Calculated properties

According to PBEsol, InGaB2N4 (I-42m) has a lowest zone-centre optic mode frequency (negative when imaginary) of 204.8 1/cm, an average ε_∞ of 6.326 and a long-wavelength refractive index n_∞ averaged over polarisation directions of 2.515.
According to r2SCAN+rVV10, C7H10O5 (P1) (remark: doubtful) has a m_e* of 4.79 m_e.
At the M11-L level, Zr2As2Te (Immm) shows a density of states within about 0.2 eV of the Fermi energy of 0.068 states/eV per atom.
According to r2SCAN, Ti2NiSi2 (P4/mbm) has a density of states within about 0.2 eV of the Fermi energy of 0.528 states/eV per atom.